{"compound": "WMoSe2Te2", "space_group": "P-6m2", "system": "+2.25% uniaxial strain along [1-100], other dimensions held", "method": "rVV10", "remark": "doubtful", "hole mass (harmonic mean over directions) [m_e]": 1.021}
{"compound": "TiHfPbSrO6", "space_group": "No. 82", "method": "GGA-PBE", "remark": "doubtful", "hole mass (harmonic mean over directions) [m_e]": 1.187}
{"compound": "scandium orthoniobate", "space_group": "No. 115", "method": "GGA-PBEsol", "hole mass (harmonic mean over directions) [m_e]": 1.225}
{"compound": "InSc2Y3N6", "space_group": "No. 10", "system": "+1.5% uniaxial strain along [100], other dimensions held", "method": "PW91", "hole mass (harmonic mean over directions) [m_e]": 0.488}
{"compound": "Li6Cl5I", "space_group": "No. 65", "method": "GGA-PBEsol", "hole mass (harmonic mean over directions) [m_e]": 0.974}
{"compound": "ScLaS3", "space_group": "No. 62", "system": "-1.5% biaxial strain in the (010) plane", "method": "GGA-PBEsol", "hole mass (harmonic mean over directions) [m_e]": 0.455, "energy relative to the unstrained cell [meV/atom]": 4.740, "mean in-plane stress, positive in tension [GPa]": -2.253}
{"compound": "anatase (titanium(IV) oxide)", "system": "+1.6% biaxial strain in the (100) plane, other dimensions held", "method": "r²SCAN", "hole mass (harmonic mean over directions) [m_e]": 1.510, "energy relative to the unstrained cell [meV/atom]": 7.107, "mean in-plane stress, positive in tension [GPa]": 6.473, "experimental value": "unstrained TiO2 (anatase, I41/amd): hole mass 0.8 m_e"}
{"compound": "AgTlTe", "space_group": "Pnma", "method": "r2SCAN+SOC", "hole mass (harmonic mean over directions) [m_e]": 0.562}